First-principles data

When Ge on Al's site next to Ge on Al's site in wurtzite AlN (P63mc) (charge -1, spin 1/2, about Cs symmetry, nucleus: Al with 4 N at 1.87 to 1.89 Å, 3.24 Å from the atom with the most spin, mean of 2 alike) is calculated with hybrid DFT (HSE06) (remark: this charge is never the stable one), the ²⁷Al CQ is 1.67 MHz, the EFG asymmetry parameter η is 0.79, the spin density integrated over the atom's Voronoi cell is 0.012 electrons, the Ns↑ − Ns↓ in the atom's PAW sphere is 0.001 electrons, the net p-electron spin within the atom's projector augmented-wave sphere is 0.003 electrons and the d-orbital spin population in the atom's PAW sphere is 0.002 electrons.
When a Cr dopant on an Al site (CrAl) in α-aluminum oxide (R-3c) (charge -2, spin 5/2, about C3 symmetry, nucleus: Al with 6 O at 1.78 to 2.02 Å, 3.01 Å from the atom with the most spin, mean of 3 alike) is calculated with PBEsol on HSE06 geometries, the ²⁷Al CQ is -5.78 MHz and the spin density integrated over the atom's Voronoi cell is 0.011 electrons.